DFT results

hexagonal ZnCsSb in P63/mmc was studied in HSE06 hybrid DFT, where its calculated Eg^dir equals 1.077 eV.

Within PBEsol+D3(BJ), rhombohedral Cd7S2Se2Te3 in R3m (constrained to the Hg7S2Se2Te3 lattice) (remark: doubtful: the gap is so narrow that the bands may be crossed or inverted) is found to have a calculated Eg^dir of 0.038 eV.

tetragonal ordered Ta2Al0.5Ga0.5 in I422 was studied in PET-MAD-S 1.6 (machine-learned potential), where its frequency of the lowest Γ-point optical mode (negative values denote imaginary frequencies) equals 81.52 cm-1.

Within TASK, orthorhombic Hg2Zn2SSe2Te in Pmm2 is found to have an electron effective mass of 0.10 m_0.

orthorhombic Au4Sr4AsP3 in Imm2 was studied in DFT (PBEsol), where its ρ equals 7.471 g/cm^3, its average nearest-neighbour interatomic distance equals 2.624 Å, its cell length a equals 6.000 Å, its cell length b equals 12.57 Å, its unit-cell edge length c equals 7.701 Å and its P–neighbour distance averaged over the 2 closest atoms equals 2.386 Å.

hexagonal Au5Ba in P6/mmm was studied in r2SCAN meta-GGA, where its ΔEf equals -0.49 eV/atom.

CdSnPAs in I212121 (-2% biaxial strain in the (100) plane) was studied in r2SCAN meta-GGA (remark: without LO-TO splitting), where its highest phonon wavenumber at q = 0 (without LO–TO splitting) equals 332 cm-1.

tetragonal Zn4SrSi3 in P4/mmm was studied in r2SCAN+SOC, where its electronic DOS in a window of about ±0.2 eV centered on the Fermi energy equals 0.213 states/eV per atom.

tetragonal Cr2La2O3S2 in I4/mmm was studied in r2SCAN+SOC (remark: not the ground state), where its electronic DOS in a window of about ±0.2 eV centered on the Fermi energy equals 0.272 states/eV per atom, its maximum local spin moment equals 3.696 Bohr magnetons and its maximum magnitude of the site-projected orbital moment equals 0.025 Bohr magnetons.

orthorhombic BiSc2SbO8 in Immm was studied in HSE06 hybrid DFT, where its ΔEf equals -2.24 eV/atom.

Within BLYP, wurtzite MgSe ((10-10) plane strained biaxially by -3%) is found to have a frequency of the lowest Γ-point optical mode (negative values denote imaginary frequencies) of 57.08 cm-1.

Within rVV10, NbV3O10 in Pm is found to have a cell volume per atom of 13.1 Å3/atom.